[r²SCAN] interstitial H in a stack of amorphous HfO2 sandwiched between TiN(001) electrodes, 8.6 Å from the electrode's outer plane at interface 1, in the amorphous HfO2, 8.6×10¹³ per cm² (remark: one site in one model): charge state at the electrode's Fermi level = -1 e, number of Bader electrons that the electrode gains from the defect = -0.44, Bader charge of the H atom = -0.48 e, length of the H atom's shortest bond, to Hf = 1.83 Å